{"formula": "B-C-H glass (22 at.% C and 21 at.% H, balance B, mass density 1.436 g cm⁻³)", "xc": "r2SCAN with HSE06's shift", "remark": "a learned potential made the glass; this method failed a lab check: refractive index", "refractive index at 633 nm": 2.432}
{"formula": "Zn0.59In0.41O1.2 glass", "xc": "r2SCAN with HSE06's shift", "remark": "a learned potential made the glass", "refractive index at 633 nm": 2.157}